Simulation summary

| Compound | Space group | System | Theory | Remark | Result | experiment |
|---|---|---|---|---|---|---|
| Al2NP | #156 | +0.5% (0001) biaxial strain | DFT-PBEsol | - | theoretical energy gap 0.00 eV | - |
| BNbW | #63 | - | r2SCAN+SOC | - | formation enthalpy -0.55 eV per atom | - |
| Al3Fe4Ge | #123 | - | DFT-PBEsol | - | C13 141.4 GPa; C33 307.2 GPa; C44 141.4 GPa; maximum atom-resolved spin moment 0.664 μB; polycrystalline Poisson's ratio ν (Hill average) 0.258; speed of sound (longitudinal, polycrystalline) 7.175 km s⁻¹ | - |
| bixbyite Al2O3 | - | - | DFT-HSE06 | doubtful: it includes the strain energy of another functional's geometry | formation enthalpy -3.12 eV per atom | Al2O3 (corundum, R-3c): formation enthalpy -1675.7 kJ/mol (single crystal, 298.15 K, combustion calorimetry) |
| Zr4N4At3Br | Fmm2 | - | optB88-vdW | doubtful: it includes the strain energy of another functional's geometry | formation enthalpy -1.70 eV per atom | - |
| CdInNiPd | #216 | - | DFT-HSE06 | - | formation enthalpy -0.36 eV per atom | - |
| AcHgIO6 | #149 | +3% (10-10) biaxial strain | DFT-PBEsol | - | strain energy Es 9.501 meV/atom; half-trace of the in-plane stress tensor (compression negative) 3.230 GPa | - |
| LiS5Se3 | #1 | - | r2SCAN+D3(BJ) | - | bulk modulus K 23 GPa | - |